MgPSbSi (No. 24)
functional: DFT-r2SCAN
hole effective mass (harmonic mean over directions): 0.280 m₀

Cs2F4InRb (No. 10)
functional: DFT-PBEsol
remark: doubtful
hole effective mass (harmonic mean over directions): 1.516 m₀

Ca8N2P2TeSe (Amm2)
functional: r²SCAN+D4
hole effective mass (harmonic mean over directions): 0.378 m₀

Ag2GaLaS4 (No. 82)
functional: DFT-r2SCAN
hole effective mass (harmonic mean over directions): 1.703 m₀

As4GeMg2Si (No. 82)
functional: AK13
hole effective mass (harmonic mean over directions): 0.358 m₀

F6HfRbTl (No. 149)
functional: DFT (LDA)
hole effective mass (harmonic mean over directions): 4.372 m₀

Be4HgSSe4 (No. 160)
functional: DFT-r2SCAN
hole effective mass (harmonic mean over directions): 0.505 m₀

FrRbKNaOBr2 (Imm2)
functional: rMS-RPBEl
remark: doubtful
hole effective mass (harmonic mean over directions): 3.160 m₀

PbHg2ZnTe4 (P-4m2)
functional: PBEsol+D3(BJ)
remark: doubtful
hole effective mass (harmonic mean over directions): 0.211 m₀

AlInWO6 (P312)
functional: r²SCAN-L
hole effective mass (harmonic mean over directions): 0.976 m₀

BaISe (No. 71)
functional: DFT (LDA)
remark: doubtful
hole effective mass (harmonic mean over directions): 2.062 m₀

ScAgS2 (P-3m1)
functional: DFT-r2SCAN
hole effective mass (harmonic mean over directions): 0.380 m₀

AuCl2K (No. 166)
functional: DFT (LDA)
hole effective mass (harmonic mean over directions): 1.672 m₀

AsHKNa (No. 156)
functional: DFT-PBEsol
hole effective mass (harmonic mean over directions): 0.866 m₀
GH: 8.73 GPa
Hill Young's modulus EH: 22.39 GPa
elastic constant C11: 42.73 GPa
elastic constant C12: 16.70 GPa

HfS3Se5Sn3 (No. 156)
functional: DFT (LDA)
hole effective mass (harmonic mean over directions): 0.585 m₀

BaSnSr (No. 216)
functional: MS-PBEl
hole effective mass (harmonic mean over directions): 0.597 m₀

Mg2O8Zr3 (No. 12)
functional: r²SCAN+D3(BJ)-ATM
remark: doubtful
hole effective mass (harmonic mean over directions): 1.833 m₀

Cs2HgS2 (No. 139)
functional: DFT-PBEsol
hole effective mass (harmonic mean over directions): 1.224 m₀
GH: 3.93 GPa
Hill Young's modulus EH: 10.80 GPa
elastic constant C11: 21.43 GPa
elastic constant C12: 12.84 GPa

BiGaO6Zn2 (No. 146)
functional: LMBJ
hole effective mass (harmonic mean over directions): 2.336 m₀

CuInSnTe4 (No. 82)
functional: DFT-r2SCAN
hole effective mass (harmonic mean over directions): 0.212 m₀

AuCs5OSSe (No. 99)
functional: DFT-PBEsol
remark: doubtful
hole effective mass (harmonic mean over directions): 1.897 m₀

BrIrTe (No. 156)
functional: r²SCAN+rVV10
hole effective mass (harmonic mean over directions): 0.930 m₀

Mg5NiO6 (No. 12)
functional: HISS
hole effective mass (harmonic mean over directions): 1.266 m₀
largest atomic spin magnetic moment: 1.756 μ_B

AsF5KORb (No. 44)
functional: r²SCAN+D4
remark: doubtful
hole effective mass (harmonic mean over directions): 3.444 m₀